Calculated properties

At the harmonic transition-state theory on optB88-vdW//rev-vdW-DF2 level, the reaction Mo(CH3C(CH2)(CH3)N)((CH3)3CN)(N(CH3)2)2* → Mo((CH3)3CN)(N(CH3)2)2* + CH3C(CH2)(CH3)N* on Mo(111) (remark: the same calculation in rev-vdW-DF2 missed its lab check on barriers; further bonds break past the saddle) shows a log10 kf(200 °C) in s⁻¹ of 10.9, a log10 kf(300 °C) in s⁻¹ of 11.3, a log10 kf(400 °C) in s⁻¹ of 11.6 and a log10 of the reverse reaction rate per site in s⁻¹ at unit coverages and 300 °C of -4.2.

According to harmonic transition-state theory on rev-vdW-DF2, the reaction MoBr* → Mo* + Br* on Si-terminated tetragonal MoSi2(112) precovered with 7.3 Si per nm² (1.24 nm² cell) (remark: this method missed its lab check on clean surfaces' barriers; the search may have missed a lower arrangement of the layer; only an estimate, as no saddle converged) has a log10 kf(200 °C) in s⁻¹ of 8.7, a log10 kf(300 °C) in s⁻¹ of 9.3 and a log10 kf(400 °C) in s⁻¹ of 9.8.